Simulation summary

## BaGa2Si2O8 [C2/c]
HSEsol results
ε_inf: 2.63

## rock-salt silver chloride, structure relaxed with r2SCAN+D4
r2SCAN results
ε_inf: 4.57
observed: electronic permittivity 3.92 (298 K)

## trirutile nickel tantalate
PBE results
ε_inf: 6.59

## ZnWO4 [P2/c]
PBEsol results
ε_inf: 5.43